Computed values

VRuRh (P3m1)
functional: r²SCAN
magnetic moment per atom: 0.0 Bohr magnetons per atom

VPtSi (Pnma)
functional: r²SCAN shifted to the HSE06 gap
refractive index in the long-wavelength limit: 5.86
ε∞: 34.4
refractive index at 589 nm: 4.13
birefringence in the long-wavelength limit: 0.233
double refraction for 589 nm light: 1.675
threshold energy for direct absorption of 1 per micrometer: 0.50 eV

C14H8S2 (P21/c)
functional: r²SCAN+rVV10
zz component of the S electric-field-gradient tensor in its principal axis system: 18.5 ×10²¹ V/m²
EFG asymmetry (S): 0.89
modulus of the sulfur nuclear quadrupole coupling e²Qq/h: 31.0 MHz
maximum sulfur nuclear quadrupole resonance (NQR) frequency: 17.5 MHz

Ba₃LaScS₆ (R3̄c)
functional: r²SCAN+rVV10
zz component of the Ba electric-field-gradient tensor in its principal axis system: 5.49 ×10²¹ V/m²
EFG asymmetry (Ba): 0.39
modulus of the barium nuclear quadrupole coupling e²Qq/h: 31.3 MHz
maximum barium nuclear quadrupole resonance (NQR) frequency: 16.1 MHz
zz component of the La electric-field-gradient tensor in its principal axis system: -19.3 ×10²¹ V/m²
EFG asymmetry (La): 0.00

C12H12N4O7 (P21)
functional: r²SCAN+rVV10
number of electrons in occupied 2p states per N atom: 2.6
centroid of the occupied N 2p PDOS (E_VBM = 0): -6.96 eV

Sc4Ti3O12 (P1)
functional: r²SCAN
rigidity modulus: 84.4 GPa
elastic modulus (E): 219 GPa
Poisson ratio (ν): 0.30
calculated density: 4.21 g cm⁻³
bulk modulus: 179 GPa
universal anisotropy index A^U: 0.63

CsCr3S5 (C2/m)
functional: r²SCAN
magnetic moment per atom: 0.3 Bohr magnetons per atom

Ti₂NiPtGa₂ (P6̄m2)
functional: r²SCAN
elastic tensor component C11: 308 GPa
elastic tensor component C12: 148 GPa
elastic tensor component C13: 99.3 GPa
elastic tensor component C33: 203 GPa
elastic tensor component C44: 48.4 GPa